Computed values

tetragonal ordered Ni3In0.2Al0.8 (space group P4/mmm) by r²SCAN => mean Bader atomic volume of nickel 12.8 Å^3, mean Bader atomic volume of indium 13.8 Å^3, mean Bader atomic volume of aluminum 5.1 Å^3
tetragonal intermetallic Rh2Pt9Zn (space group P4/mmm) by r²SCAN => mean Bader atomic volume of rhodium 13.4 Å^3, mean Bader atomic volume of platinum 15.8 Å^3, mean Bader atomic volume of zinc 9.7 Å^3
rhombohedral barium hexafluoridorhodate(IV) (space group R-3) by r²SCAN => mean Bader atomic volume of barium 22.9 Å^3, mean Bader atomic volume of rhodium 10.4 Å^3, mean Bader atomic volume of fluorine 13.3 Å^3
Sr2ZnPN (space group P21/m) by r²SCAN => mean Bader atomic volume of strontium 19.2 Å^3, mean Bader atomic volume of zinc 16.0 Å^3, mean Bader atomic volume of phosphorus 35.0 Å^3, mean Bader atomic volume of nitrogen 18.9 Å^3